Computed values

Formula & Space group & Case & Method & Result \\
\hline
tetragonal InCuSiTe$_4$ & No. 82 & - & mTASK & calculated E$_g$ (direct) 1.790 eV \\
trigonal CuYP$_2$Se$_6$ & No. 163 & - & rev-vdW-DF2 & calculated E$_g$ (direct) 0.867 eV \\
Ag2PdF3Br & Amm2 & on the lattice of K2PdF3Br & PBEsol & calculated E$_g$ (direct) 0.655 eV \\
monoclinic CdLi$_2$SiS$_2$Se$_2$ & No. 9 & (001) in-plane biaxial strain of -1.5% & HSE12 & calculated E$_g$ (direct) 3.457 eV \\
tetragonal LiSbO$_2$ & No. 129 & - & HSE06+D3 & calculated E$_g$ (direct) 1.698 eV; median optical excitation energy 5.466 eV \\
KNaSr2Cl6 & R3 & +2.25% uniaxial strain along [11-20] & HSEsol & calculated E$_g$ (direct) 6.462 eV \\
tetragonal Cd$_4$BeS$_5$ & No. 82 & (001) plane strained biaxially by +2.25%, remaining dimensions unchanged & HSE06 & calculated E$_g$ (direct) 2.443 eV; m$_h$* (harmonic average over directions) 0.499 mₑ; ΔE vs. the undeformed cell 8.675 meV/atom; direction-averaged in-plane stress σ$_{ip}$ (positive for tension) 2.873 GPa \\
LuCuO2 & R-3m & - & HSE06 & calculated E$_g$ (direct) 4.076 eV; m$_h$* (harmonic average over directions) 3.017 mₑ \\
hexagonal In$_3$ScC$_3$ & No. 194 & - & r2SCAN & calculated E$_g$ (direct) 0.616 eV \\
orthorhombic TaLu$_2$LaO$_7$ & No. 63 & (001) in-plane biaxial strain of +1.5% & r2SCAN & calculated E$_g$ (direct) 4.122 eV \\
GeTeF6 & R-3 & at 15 GPa & HSE06 & calculated E$_g$ (direct) 3.271 eV; m$_h$* (harmonic average over directions) 0.598 mₑ \\
trigonal PdRbCsC$_2$ & No. 156 & - & PBEsol & calculated E$_g$ (direct) 1.641 eV \\